Simulation summary

crystal	space group	theory	volume [Å³ per atom]
SrMgGe	Pnma	DFT (PBE)	26.2